FrRbCu2Te2 (space group #8), (010) slab, t_film = 8.7 Å / DFT-r2SCAN / surface energy per unit area: 0.4 J m-2
CaPtP (space group #26), (110) slab, t_film = 11.5 Å / DFT-r2SCAN / surface energy per unit area: 1.4 J m-2
TiSiO4 (space group P-421m), (001) surface, 11.4 Å film / revTPSS (remark: doubtful: it includes the strain energy of another functional's geometry) / surface energy per unit area: 2.2 J m-2
MgNi2Al (space group Fm-3m), (110) surface, 6.2 Å film / DFT-r2SCAN / surface energy per unit area: 1.5 J m-2